First-principles data

Er₂BaTe₄ (space group No. 62) / r2SCAN+rVV10 / distance between the nearest erbium and tellurium atoms: 3.01 Å / distance between the nearest barium and tellurium atoms: 3.51 Å
ScAuS₂ (space group No. 160) / r2SCAN / distance between the nearest gold and sulfur atoms: 2.33 Å / distance between the nearest scandium and sulfur atoms: 2.55 Å
Hg2CdGeF6 (space group C2/m) / r2SCAN+rVV10 / distance between the nearest germanium and fluorine atoms: 1.77 Å / distance between the nearest cadmium and fluorine atoms: 2.31 Å / distance between the nearest mercury and cadmium atoms: 2.72 Å
WRaO₄ (space group No. 88) / r2SCAN / distance between the nearest tungsten and oxygen atoms: 1.78 Å / distance between the nearest radium and oxygen atoms: 2.83 Å